Calculated properties

According to PET-OMat-S (machine-learned potential), a neutral Nb interstitial in NbMoSe4 (P-6m2) (24-atom cell, from the pure elements) (remark: doubtful: it includes the strain energy of another functional's geometry) has a formation energy of 1.24 eV.
At the SCAN level, the neutral point defect Pd_Fe in PdFeSi4 (R-3m) (periodic cell with 24 atoms) shows a DOS within ~0.4 eV of EF of 0.273 states/eV per atom.
At the PBE level, 2H delafossite copper indium oxide(11-20) (slab thickness = 8.4 Å) shows a VBM depth below vacuum of 4.60 eV.
At the PBEsol level, AlNiCo2(100) (I4/mmm) (slab thickness = 7.0 Å) shows a DOS within ~0.2 eV of EF of 1.297 states/eV per atom, a spin polarization P close to the Fermi level of -66.99 % and a maximum local spin moment of 1.372 μB.
According to PBE, B33 NiZr(110) (slab thickness = 12.5 Å) has a surface energy of 1.92 J/m2.
At the PBE+D3(BJ) level, an ultrathin sheet of 1T-SnSSe (3-layer-thick film) (remark: doubtful) shows a VBM depth below vacuum of 6.36 eV.
At the PBEsol level, Bi substituting for Si in MnSiN2 (Pna21) (1 in 8) shows a total spin moment ms of the cell of 1 μB and a maximum local spin moment of 4.031 μB.
According to PBE, the (100) surface of Ruddlesden–Popper Cs2CdCl4 (I4/mmm) (5.4 Å film) has an average nearest-neighbor distance ⟨dNN⟩ of 2.830 Å, a vertical distance between the film's topmost and bottommost nuclei of 4.180 Å and a shortest interatomic distance of 2.548 Å.
At the PBE level, C54-titanium disilicide(010) (slab thickness = 10.2 Å) (remark: doubtful: it includes the strain energy of another functional's geometry) shows a surface energy of 1.92 J/m2.
At the HSE06@PBE level, K2GeAs2 (Ibam) shows a calculated largest gap near EF of 1.559 eV and a calculated E_gap (HOMO-LUMO) of 1.559 eV.
At the PBE level, the neutral point defect V_Co in NiCoSi4 (Fddd) (periodic cell with 24 atoms) shows a DOS within ~0.4 eV of EF of 0.261 states/eV per atom.
According to LDA+U, AlFe2BiO6 (R3) has a maximum local spin moment of 4.106 μB.